First-principles data

formula & space group & method & antiferromagnetic ordering temperature [K] & T$_{ord}$ (mean field) [K] & paramagnetic Curie temperature θ$_p$ [K] & spin wave (SW) bandwidth W$_{SW}$ [meV] & maximum magnon velocity [km/s] & smallest spin wave velocity [km/s] \\
\hline
Na$_2$Cr$_2$SnS$_6$ & C2/m & r²SCAN & 52 & 122 & 54 & 43 & 6.1 & 0.61 \\